Calculated properties

AlMo(PO₄)₃ (P2₁/c) by r2SCAN -> bulk modulus 66 GPa
Sc₃AsTe₂ (C2/m) by r2SCAN -> bulk modulus 72 GPa
Th₂CoGe₂ (C2/m) by r2SCAN -> bulk modulus 96 GPa
V3MoC3 (I-43m) by r2SCAN -> bulk modulus 257 GPa
BiSiTe₃ (R3̄) by r2SCAN+rVV10 -> bulk modulus 23 GPa
Al₄HfS₈ (P2/m) by r2SCAN+D4 -> bulk modulus 38 GPa
Ti2MoSi (F-43m) by r2SCAN -> bulk modulus 158 GPa
Ac₃BiS₃ (Cc) by r2SCAN+rVV10 -> bulk modulus 60 GPa
Sr₂MnTaO₆ (I4/m) by r2SCAN -> bulk modulus 159 GPa
CoCrO4 (R-3) by r2SCAN+U+rVV10 -> bulk modulus 12 GPa
Al₂VO₄ (Pmma) by r2SCAN+U -> bulk modulus 203 GPa
Ca3CdO4 (Pm-3m) by r2SCAN -> bulk modulus 123 GPa
NbRh₃Pd₂ (P3̄m1) by r2SCAN -> bulk modulus 235 GPa
CsHf₂Zr₂N₅ (R3̄m) by r2SCAN+rVV10 -> bulk modulus 172 GPa
Li₃Fe₁₃Co₃₂Sn₁₄P₂ (P4̄m2) by r2SCAN -> bulk modulus 174 GPa
LiLaGeS₃ (Pnma) by r2SCAN+rVV10 -> bulk modulus 48 GPa